(001)-oriented θ-CuGa2 surface, 11.5 Å slab
functional: DFT (r2SCAN)
average nearest-neighbor distance: 2.595 Å
film thickness t from the outermost nuclear positions: 9.364 Å
minimum atomic pair distance r_min: 2.538 Å

orthorhombic Br2LuS2Sc (space group Pmm2), 2D form, layer number N = 1
functional: r2SCAN+D3(BJ)
average nearest-neighbor distance: 2.633 Å
separation of the outermost nuclei along the surface normal: 5.962 Å
unit cell dimension a: 3.834 Å
lattice parameter b: 5.162 Å

(10-10)-oriented hexagonal LuPtSn surface (space group P-62m), 6.4 Å slab
functional: DFT (r2SCAN)
average nearest-neighbor distance: 2.764 Å
film thickness t from the outermost nuclear positions: 4.838 Å
minimum atomic pair distance r_min: 2.676 Å

(001)-oriented tetragonal OZr2 surface (space group P4_2/mnm), 4.9 Å slab
functional: DFT (r2SCAN)
average nearest-neighbor distance: 2.108 Å
film thickness t from the outermost nuclear positions: 3.152 Å
minimum atomic pair distance r_min: 2.067 Å

(010)-oriented monoclinic InLa2O6Sc surface (space group P2_1/c), 11.3 Å slab
functional: DFT-PBEsol
average nearest-neighbor distance: 2.137 Å
film thickness t from the outermost nuclear positions: 10.19 Å
minimum atomic pair distance r_min: 1.967 Å

HfPd5In4 (space group P4/mmm), (101) surface, 9.7 Å film
functional: DFT (r2SCAN)
average nearest-neighbor distance: 2.744 Å
film thickness t from the outermost nuclear positions: 9.018 Å
minimum atomic pair distance r_min: 2.653 Å

TiVMoCo (space group P4mm), (110) surface, 4.3 Å film
functional: DFT (r2SCAN)
average nearest-neighbor distance: 2.316 Å
film thickness t from the outermost nuclear positions: 2.151 Å
minimum atomic pair distance r_min: 2.258 Å

(110)-oriented orthorhombic ClKORb2 surface (space group Cmcm), 11.8 Å slab
functional: hybrid DFT (HSE06)
average nearest-neighbor distance: 2.741 Å
film thickness t from the outermost nuclear positions: 10.28 Å
minimum atomic pair distance r_min: 2.525 Å

monoclinic Hf2PtSe3Te3 (space group Cm), 2D form, 2-layer
functional: HSE06+D3
average nearest-neighbor distance: 2.631 Å
separation of the outermost nuclei along the surface normal: 10.10 Å
average interlayer spacing: 6.458 Å

monoclinic ordered Sn0.5Ge0.5Se0.625Te0.375 (space group Pm), 2D form, 2-layer
functional: r2SCAN+rVV10
average nearest-neighbor distance: 2.669 Å
separation of the outermost nuclei along the surface normal: 20.91 Å
average interlayer spacing: 11.78 Å

WTi3C4 (space group I4/mmm), (100) surface, 10.7 Å film
functional: DFT (r2SCAN)
average nearest-neighbor distance: 2.091 Å
film thickness t from the outermost nuclear positions: 8.694 Å
minimum atomic pair distance r_min: 1.962 Å

monoclinic Mo2Nb2S10W (space group Cm), 2D form, 2-layer
functional: r2SCAN+D3(BJ)
average nearest-neighbor distance: 2.412 Å
separation of the outermost nuclei along the surface normal: 9.163 Å
average interlayer spacing: 6.036 Å